Simulation summary

When Si: silicon with 2 O and 1 H added, in charge state −1, structure 87ca70 is calculated with PBEsol, the relative energy (starting structure = 0) is -0.40 eV.